First-principles data

Q: What does r2SCAN+rVV10 give for monoclinic (P21/c) ZrO2 with Ni on 3.12% of the cation sites and compensating vacancies on 1.56% of the O sites (stress-free, one quasi-random Zr31NiO63 cell) (remark: not checked against measurements)?
A: The mean optical dielectric constant is 4.86.

Q: What does r2SCAN ΔSCF on r2SCAN+rVV10 geometries give for an S atom (in C6H5S; bonded to C, and to 2 Ru of the surface) of reacted PhSH (split into C6H5S (on O and Ru) and H (on Ru)) on (2×2)-O_hcp/Ru(0001) at θ_O = 0.25 (coverage 0.99 per nm²) (remark: its lab check passed, but had no case like this; other products may be lower)?
A: The S 2p3/2 core-level binding energy (CLBE, Fermi-level reference, aligned to one measured peak) is 162.15 eV.

Task: estimate the r2SCAN-D4/SMD//B3LYP-D4 result for the aqueous cleavage of the Ge-Ge bond of GeH(GeH3)F-GeH3 (a cluster model of germanium) by HF (3 further explicit waters, etchant at 1 mol/L, associative path) (remark: this method missed its lab check; the change with temperature is unreliable; ωB97M-V's barriers for Ge and SiGe are far above those from measured etch rates).
Answer: log10 of the reaction rate per bond in 1/s from the Eyring equation at 80 °C with 1 M etchant -9.1

Q: What does r2SCAN+rVV10 give for the reaction AlMe3 → AlMe2* + Me* (AlMe3 = trimethylaluminium) at a full inhibitor layer of bis(dimethylamino)dimethylsilane (bound by SiMe2(NMe2)2 + H* → SiC4H12N* + C2H7N; 1.8 per nm²), less one molecule per cell, on a-Al2O3 with a surface OH coverage of 7.2 per nm² (1.11 nm² cell) (remark: one patch of a glass that a learned potential made; the slab has a lower form)?
A: The shorter reacting Al–O bond distance at the saddle point is 1.78 angstrom, the longer reacting Al-O distance at the transition state is 2.87 angstrom, the shorter reacting C–Al bond distance at the saddle point is 2.08 angstrom and the longer reacting C-Al distance at the transition state is 2.41 angstrom.